Q: What does rev-vdW-DF2 give for subsurface interstitial O under the W(100) surface (1.2 O atoms/nm², most stable site up to 2.15 Å deep)?
A: The largest shift in a host atom's position is 0.74 Å and the E_strain(host) is 1.93 eV.